formula & space group & case & functional & result \\
\hline
tetragonal AgMn$_2$InSe$_4$ & #121 & - & r2SCAN + spin-orbit coupling & orbital moments (spins along c, Mn) 0.012 μB; orbital moments (spins along a, Mn) 0.012 μB \\
Al2BiSe4 & P4/nnc, no. 126 & - & HSE06 + spin-orbit coupling & undoped carriers of each sign (900 K) 1.8e+15 per cm³ \\
hexagonal Y$_{10}$Al$_3$Sb$_3$ & #189 & - & r²SCAN & electrons outside the atoms per formula unit 0.28 \\
tetragonal Zr$_3$SiO$_8$ & #121 & Zr vacancy (V$_\text{Zr}$), Wyckoff 4d, x = 0, y = 0.5, z = 0.25 & HSE & transition level above valence band (+2/+1) 0.78 eV; transition level below conduction band (+2/+1) 4.87 eV \\
tetragonal TiNi$_4$P$_2$ & #136 & - & r2SCAN + spin-orbit coupling & magnetic anisotropy constant -0.069 MJ/m³; magnetic anisotropy energy -0.035 meV per magnetic atom \\
Ti3Ir3Ge2Si & P-62m & - & r²SCAN & field gradient Vzz (Ir) -5.03 ×10²¹ V/m²; field gradient's asymmetry (Ir) 0.90 \\
tetragonal NiAgAu$_2$ & #123 & 197Au Mössbauer spectrum & r²SCAN & quadrupole splitting (Au) 0.40 mm/s; field gradient Vzz (Au) 3.78 ×10²¹ V/m²; field gradient's asymmetry (Au) 0.00 \\
TiTaRhIr & I-4m2 & 193Ir Mössbauer spectrum & r²SCAN & quadrupole splitting (Ir) -0.31 mm/s; field gradient Vzz (Ir) -1.98 ×10²¹ V/m²; field gradient's asymmetry (Ir) 0.00 \\